Calculated properties

crystal & symmetry & system & functional & remark & result \\
\hline
Hf$_2$Ag & #139 & (103) slab, slab: large & r2SCAN meta-GGA & - & H adsorption energy (r2SCAN) -1.33 eV \\
ZrZn$_3$ & #194 & (10$\bar{1}$0) slab, slab: large & r2SCAN meta-GGA & - & H adsorption energy (r2SCAN) -0.40 eV \\
Zr$_4$ZnO$_2$ & #63 & (130) slab & r2SCAN meta-GGA & - & H adsorption energy (r2SCAN) -1.40 eV \\
Ta$_4$C$_3$ & #160 & - & r2SCAN meta-GGA & −1.31 eV on another face & H adsorption energy (r2SCAN) -1.09 eV \\
Ta$_5$GeSi$_2$ & #140 & - & r2SCAN meta-GGA & - & H adsorption energy (r2SCAN) -1.27 eV \\
Cr$_2$Mn$_3$Ga & #123 & (001) slab & r2SCAN meta-GGA & - & H adsorption energy (r2SCAN) -0.339 eV; CO adsorption energy (r2SCAN) -1.40 eV; ΔE(H*) − ΔE(CO*) computed with r2SCAN 1.06 eV \\
CeCo4B4-type YRh$_4$B$_4$ & - & (001) slab & r2SCAN meta-GGA & - & H adsorption energy (r2SCAN) -0.64 eV; S adsorption energy (r2SCAN) -2.358 eV; difference in adsorption energies (H minus S) at the r²SCAN level 1.71 eV \\
CuHgTe$_2$ & #122 & (110) slab, slab: large & r2SCAN meta-GGA & - & H adsorption energy (r2SCAN) -0.06 eV; S adsorption energy (r2SCAN) 0.17 eV; difference in adsorption energies (H minus S) at the r²SCAN level -0.23 eV \\
orthorhombic CoTe2 & Pnnm & (120) surface & r2SCAN meta-GGA & - & H adsorption energy (r2SCAN) 0.12 eV; N adsorption energy (r2SCAN) 2.13 eV; difference in adsorption energies (H minus N) at the r²SCAN level -2.009 eV \\
Pd$_2$Pt$_3$ & #139 & (105) slab, slab: large & r2SCAN meta-GGA & - & H adsorption energy (r2SCAN) -0.63 eV; S adsorption energy (r2SCAN) -2.019 eV; difference in adsorption energies (H minus S) at the r²SCAN level 1.39 eV \\
TiCuGa2 & P4/mmm & (111) surface & r2SCAN meta-GGA & - & H adsorption energy (r2SCAN) -0.51 eV; N adsorption energy (r2SCAN) -0.98 eV; difference in adsorption energies (H minus N) at the r²SCAN level 0.465 eV \\
Co$_6$Zn$_2$CN & #123 & (001) slab & r2SCAN meta-GGA & - & H adsorption energy (r2SCAN) -0.60 eV; S adsorption energy (r2SCAN) -2.425 eV; difference in adsorption energies (H minus S) at the r²SCAN level 1.82 eV \\